Computed values

Formula & System & Theory & Remark & Activation barrier (from the adsorbed state) [eV] & Transition-state energy (relative to the separated reactants) [eV] \\
\hline
amorphous Si3N4 with 4.3 NH2 and 4.3 NH per nm², carrying the product of N-H* + Ru(C6H6)(chd) → N-Ru(C6H6)(chd·H)* & reaction Ru(C6H6)(chd·H)* + H2 → RuH(C6H6)* + chd·H2, A = 1.16 nm² per cell & rev-vdW-DF2//r2SCAN+rVV10 & not checked against measurements; a lower path may exist; a spin crossing wasn't calculated; its edge-sharing tetrahedra may be unusually reactive; one patch of a glass that a learned potential made; the precursor's own reaction is doubtful; the slab has a lower form & 0.49 & 0.35 \\